trigonal In<sub>4</sub>Te<sub>2</sub>SeS (P3m1) was studied in SevenNet-l3i5+D3(BJ) (machine-learned potential), where its bulk modulus equals 28 GPa.